In6Ga8Sn (R-3)
functional: r2SCAN meta-GGA
Ga–Ga nearest-neighbor distance: 2.59 Å
nearest-neighbour In–Ga distance: 2.83 Å
nearest-neighbour In–Sn distance: 3.04 Å